DFT results

Task: estimate the r2SCAN result for TaZnTl2 (P4/mmm).
Answer: cell volume per atom 20.1 Å³/atom